HgSbO2I (P21/m, monoclinic)
functional: DFT (LDA)
formation enthalpy: -1.10 eV/atom

ordered Mg0.25Zn0.75Se (Pmm2, orthorhombic)
functional: TM
mh* (harmonic average over directions): 0.324 m0